{"compound": "tetragonal Al2 Ba1 Se4", "space_group": "I4/m", "method": "HSE06", "calculated E_g (direct) [eV]": 3.785}
{"compound": "HgMgZnS3", "space_group": "Cm", "method": "GGA-PBEsol", "average electron effective mass [m_e]": 0.13}